Sr$_{2}$Fe$_{4}$GeP$_{3}$(001) in P4mm by r²SCAN → surface energy σ 0.78 J/m2